crystal  symmetry  case  method  magnitude of the slip displacement vector [Å]
cubic SZn  F-43m  γ-line for a rigid shift of 1/2[1-10] on the (111) plane, glide set  r²SCAN  3.812
cubic CdS  F-43m  γ-line for a rigid shift of 1/2[1-10] on the (111) plane, on the shuffle plane  r²SCAN  4.156
cubic C  Fd-3m  γ-line for a rigid shift of 1/2[1-10] on the (111) plane, shuffle set, n = 10×10²⁰ cm⁻³  r²SCAN  2.517
GaSb  F-43m  slip by 1/2[1-10] on (111), in the shuffle set, with 10×10²⁰ free electrons per cm³  r²SCAN  4.336
BN  F-43m  slip by 1/6[11-2] on (111), in the glide set, under 3% compressive strain along the plane's normal, counting the work against that constant stress  r²SCAN  1.474
cubic Ge  Fd-3m  γ-line for a rigid shift of 1/2[1-10] on the (111) plane, glide set  r²SCAN  4.014
cubic HfN  Fm-3m  γ-line for a rigid shift of 1/2[1-10] on the (110) plane, ε⊥ = +3% (tension positive), energies as enthalpies at the resulting constant normal stress  r²SCAN  3.200
cubic Ag  Fm-3m  γ-line for a rigid shift of 1/6[11-2] on the (111) plane, 3% out-of-plane compression, with work against the resulting constant stress counted in the energy  r²SCAN  1.676
hexagonal B2Zr  P6/mmm  γ-line for a rigid shift of 1/3[11-2-3] on the (01-11) plane, slip between atomic layers separated by 1.45 Å  r²SCAN  4.758
TaAl3  I4/mmm  slip by [100] on (010), between atomic planes 1.92 Å apart  r²SCAN  3.835
cubic AlCo  Pm-3m  glide by [001] on the (110) slip plane, 3% out-of-plane compression, with work against the resulting constant stress counted in the energy  r²SCAN  2.823
cubic Mo  Im-3m  glide by [001] on the (100) slip plane  r²SCAN  3.151
MoP  P-6m2  slip by [0001] on (01-10)  r²SCAN  3.181
hexagonal CSi  P63mc  γ-line for a rigid shift of 1/3[-1100] on the (0001) plane, glide set of the 4H polytype, with 10×10²⁰ valence-band holes per cubic centimetre  r²SCAN  1.777
hexagonal InN  P63mc  γ-line for a rigid shift of 1/3[1-100] on the (0001) plane, glide set, free-hole concentration of 2×10²⁰ cm⁻³  r²SCAN  2.048
GaN  P63mc  slip by 1/3[-12-10] on (10-10), between atomic planes 1.84 Å apart, with 10×10²⁰ free holes per cm³  r²SCAN  3.184